Computed values

With DD-r2SCANH, we obtain for wurtzite AlSb [P63mc] (+0.75% biaxial strain in the (0001) plane) a theoretical Eg^dir of 1.611 eV. When unstrained AlSb (zincblende, F-43m) is measured, the smallest direct gap is 2.39 eV (0 K). With hybrid DFT (HSE06), we obtain for Al2PAs [Pmn21] a theoretical Eg^dir of 2.097 eV. With DFT (PBEsol), we obtain for KCuC2 [P42/mmc] a theoretical Eg^dir of 1.746 eV. Calculations on GeNa2PbSe4 [Cm, monoclinic] with r2SCAN+rVV10+SOC yield a theoretical Eg^dir of 1.259 eV. Calculations on CdMg6O8Zn [P4/mmm, tetragonal] with DD-r2SCANH yield a theoretical Eg^dir of 6.591 eV. Calculations on As2Se3 [P-3m1, trigonal] (+1.6% biaxial strain parallel to (0001)) with GAM yield a theoretical Eg^dir of 0.627 eV. Experimentally, unstrained As2Se3 (phase not stated) has a smallest direct gap of 2.2 eV (single crystal, optical absorption and photoconduction). With hybrid DFT (HSE06), we obtain for As2B3Sb [Imm2, orthorhombic] a theoretical Eg^dir of 2.058 eV. Calculations on Ca4F4OS [C2/m, monoclinic] with hybrid DFT (HSE06) yield a theoretical Eg^dir of 5.475 eV.